Simulation summary

Crystal, Case, Method, Remark, "log10 k (k in s⁻¹, reaction from the adsorbed state, 25 °C)", "log10 k (k in s⁻¹, reaction from the adsorbed state, 250 °C)", "log10 k (k in s⁻¹, reaction from the adsorbed state, 600 °C)"
NH2-terminated α-cristobalite SiO2(101) at 4.9 NH2 nm⁻², "etch step (*O)3Si(OH) + H2O(g) + H2O(g) → (*O)2Si(OH)2 + *OH + H2O(g) (H2O breaking the Si-O back bond, with a second H2O as the proton's relay), in-plane cell area of 1.63 nm²", transition-state theory on HSE06-D3(BJ)//r2SCAN+rVV10, "r2SCAN+rVV10 missed its lab check on barriers; a lower path may exist; the surface is metastable, as it has a lower form", -17.3, -5.0, 1.5